DFT results

HSE06 hybrid DFT predicts that the (001) surface of BaCuO2(O2) in #2 (O-terminated, with BaO beneath, from the bulk band edges) has an ionization energy of 5.68 eV.

HSE06 hybrid DFT gives the (110) surface of KNa2CuO2 in #107 (terminated by a half layer of Na, with KCuO2 beneath, from the bulk band edges) an ionization energy of 2.64 eV.

HSE06 hybrid DFT gives the (001) surface of DyAgSe2 in P212121 (ending in Se over DyAg, Se and Se, from the bulk band edges) (remark: 4f levels left out) an ionization energy of 6.29 eV.

r2SCAN meta-GGA predicts that the (01-12) surface of Li3Al2 in #166 (terminated by a half layer of Li, with Li and Al beneath) has a surface energy γ of 0.87 J m⁻².

r2SCAN meta-GGA predicts that the (001) surface of La2ZnO4 in #12 (O-terminated, with La beneath, from the bulk band edges) has an ionization energy of 5.74 eV.

r2SCAN+U predicts that a random alloy of Ni0.375Cu0.625WO4 in #13 has an average Ni–O nearest-neighbor distance of 2.08 Å and an average Cu–O nearest-neighbor distance of 2.09 Å.

r2SCAN meta-GGA predicts that the (0001) surface of SmMgPd in #189 (Sm3Pd-terminated, with Mg3Pd2 beneath and, on the other side, Mg3Pd2-terminated, with Sm3Pd beneath) has a mean surface energy γ of 1.09 J m⁻² and an isotropic part of the mean tensile surface stress of 1.1 N/m.

r2SCAN meta-GGA predicts that the (001) surface of SrIr in #63 (SrIr-terminated, with SrIr beneath) has a scalar surface stress ½ Tr f (positive if tensile) of 1.1 N/m.

r2SCAN meta-GGA gives the (010) surface of FeUSe3 in #63 (terminated by a half layer of Fe, with Se beneath) an occupied surface-state level above the bulk VBM of 0.10 eV and a scalar surface stress ½ Tr f (positive if tensile) of -1.9 N/m.

r2SCAN meta-GGA gives the (101) surface of CaIn in #139 (Ca-terminated, with Ca and 2 In beneath) a surface energy γ of 0.67 J m⁻².

r2SCAN meta-GGA predicts that the (101) surface of Sc4Ni3Zn in #123 (terminated by a half layer of NiZn, with 2 Sc beneath) has an outward relaxation of surface Zn atoms relative to the slab center of -0.15 Å and an outward relaxation of surface Ni atoms relative to the slab center of -0.59 Å.

r2SCAN with HSE06 band edges predicts that a Ce dopant on an Y site in Y4GeO8 in #62 (site 4c at 0.02 0.25 0.03) has a trap level Et − Ev (+1/0) of 3.43 eV and a trap depth Ec − Et (+1/0) of 1.58 eV.